First-principles data

Calculations on Si2GeO6 (C222) (-2% biaxial strain in the (010) plane) with rigid-ion Morse (force field) yield an energy relative to the unstrained structure of 6.901 meV per atom and a mean in-plane stress σ_∥ (positive = tensile) of -3.741 GPa. Calculations on Nb3Te4 (P63/m) (+0.5% biaxial strain in the (0001) plane) with PBEsol yield an electronic density of states near the Fermi level (within about 0.4 eV) of 0.434 states/eV per atom. Calculations on Ge2STe (Cm) with HSE06@PBE yield a theoretical minimum direct band gap of 0.797 eV. Calculations on LaIr3Si2 (P6/mmm) with r2SCAN yield an average volume per atom of 17 Å³ per atom. Calculations on Ag6GeMoS8 (Pm) with PBEsol yield an E_form of -0.2 eV per atom. With PBEsol, we obtain for GeSi3O8 (C2/m) (-1% uniaxial strain along [001]) an average electron effective mass of 0.43 m_0. With MACE-MPA-0 (machine-learned potential), we obtain for hexagonal perovskite LaBa3Ru2O9 an average volume per atom of 16 Å³ per atom. Calculations on PbBr2 (Pnma) (+1% uniaxial strain along [100]) with LDA yield a theoretical minimum direct band gap of 2.334 eV. With PBE+D3, we obtain for Ag2PbSnS4 (C2/m) an electronic density of states near the Fermi level (within about 0.2 eV) of 0.216 states/eV per atom. With Stillinger-Weber (force field), we obtain for HgZn3S4 (P3m1) (+0.75% biaxial strain in the (0001) plane) an average volume per atom of 21 Å³ per atom. Calculations on Ge2BiSbS5 (Cm) (-0.5% uniaxial strain along [001]) with HSE06@PBE yield a theoretical VBM–CBM gap of 0.7 eV. As measured, unstrained HfS2 (CdI2 type, P-3m1) has a = 3.632 Å. As measured, unstrained HfS2 (P-3m1) has a density of 6.03 g/cm³. With PBE+D3(BJ), we obtain for CdI2-type HfS2 (-2% uniaxial strain along [1-100]) an a of 3.548 Å, a c-axis lattice parameter of 5.772 Å, a density of 6.327 g/cm^3, an average nearest-neighbor distance of 2.520 Å, a shortest Hf nearest-neighbour distance of 2.520 Å and a first-shell Hf bond distance (max.) of 2.535 Å. Calculations on CsHgSbSe3 (Cmc21) (+2% biaxial strain in the (100) plane) with LDA yield an average electron effective mass of 0.21 m_0. With PBEsol, we obtain for HT-LiCoO2 (+3% uniaxial strain along [0001]) a wavenumber of the lowest-lying optical phonon at the Brillouin zone centre (negative if imaginary) of 218.2 cm⁻¹. Calculations on V3Ni2Ge (Fd-3m) with PBE yield a magnetic moment of 0.6 μB/atom. With PBEsol+D3(BJ), we obtain for SnSi3O8 (C2/m) (+2% biaxial strain in the (010) plane) a theoretical VBM–CBM gap of 3.1 eV.